Computed values

CsTlAs₂F₁₂ in P1̄ was studied in GGA-PBE, where its longest distance from Tl to its first shell of neighbours equals 3.193 Å.
Tl₆VNbO₈ in Amm2 (+1.6% (001) biaxial strain) was studied in GGA-PBE, where its longest distance from Tl to its first shell of neighbours equals 2.969 Å and its strain normal to the (001) plane equals -1.918 %.
YTlOSe in Pmm2 (+0.8% biaxial strain in the (010) plane) was studied in GGA-PBE, where its longest distance from Tl to its first shell of neighbours equals 3.021 Å and its strain normal to the (010) plane equals -0.758 %.
elemental thallium in P6₃/mmc ((0001)-plane biaxial strain: +1%, cell clamped out of plane) was studied in GGA-PBE, where its longest distance from Tl to its first shell of neighbours equals 3.653 Å.
TlInSeTe in Ima2 (-1% (010) biaxial strain) was studied in GGA-PBEsol, where its longest distance from Tl to its first shell of neighbours equals 3.520 Å and its strain normal to the (010) plane equals 0.883 %.
TlCu2TaS4 in Ama2 was studied in GGA-PBEsol, where its longest distance from Tl to its first shell of neighbours equals 3.123 Å.
Within GGA-PBEsol, thallium monochloride in Cmcm is found to have a longest distance from Tl to its first shell of neighbours of 3.655 Å.
Within GGA-PBE, Tl3AsSe2S in Cm (-1.6% uniaxial strain along [001]) is found to have a longest distance from Tl to its first shell of neighbours of 3.548 Å and a mean transverse strain of 0.544 %.
Within GGA-PBE, TlGaSeTe in Fmmm (ε_[100] = -2%, uniaxial) is found to have a longest distance from Tl to its first shell of neighbours of 3.583 Å and a mean transverse strain of 0.504 %.
TlTaO₄ in Cmc2₁ (+1.6% (001) biaxial strain) was studied in GGA-PBE, where its longest distance from Tl to its first shell of neighbours equals 2.475 Å and its strain normal to the (001) plane equals -0.865 %.
Within GGA-PBE, LiTl₂Bi₃Se₆ in C2/m (-1.5% (010) biaxial strain) is found to have a longest distance from Tl to its first shell of neighbours of 3.213 Å and a strain normal to the (010) plane of 0.965 %.
Within GGA-PBEsol, Sr2CuTl2O6 in Cmce (-2.4% uniaxial strain along [010]) is found to have a longest distance from Tl to its first shell of neighbours of 2.100 Å and a mean transverse strain of 0.777 %.